Computed values

Crystal  Space group  Case  Method  Surface energy [J m⁻²]
ThCr2Si2-type BaCo₂As₂  -  (103) surface plane, top layer Co, then As  r2SCAN meta-GGA  0.7
HfVO₄  No. 12  (110) surface plane, top layer O, then O and V  r²SCAN+U  1.0
Sr₃Te₂Se  No. 164  (101̄0) surface plane, top layer Sr (out of SrTe), then Te (out of SrTe) and SrSe  r²SCAN+rVV10  0.9
MgHfZn4  P6/mmm  (10-12) surface, ending in Zn over Zn and MgHf  r2SCAN meta-GGA  1.4
LaCrAsO  No. 129  (100) surface plane, top layer LaCrAsO, then LaCrAsO  r2SCAN meta-GGA  1.1
HfSi  Cmcm  (111) surface, ending in Si over Hf  r2SCAN meta-GGA  1.6
La₂Ni₂O₅  No. 15  (011) surface plane, top layer O, then 2 O  r²SCAN+U  1.1
Fe(BF4)2  C2/m  (100) surface, ending in half a plane of F over B, half a plane of F and 2 F  r²SCAN+U+rVV10  0.2